ScRbO2 [P6_3/mmc] / r2SCAN / shear modulus 63.0 GPa / Young's modulus 158 GPa / Poisson's ratio 0.25 / ρ 4.61 g/cc / hydrostatic bulk modulus 106 GPa / universal anisotropy index A^U 0.68
SnBeAsP [Cc] / r2SCAN / shear modulus 50.8 GPa / Young's modulus 124 GPa / Poisson's ratio 0.22 / ρ 4.61 g/cc / hydrostatic bulk modulus 73.2 GPa / universal anisotropy index A^U 0.34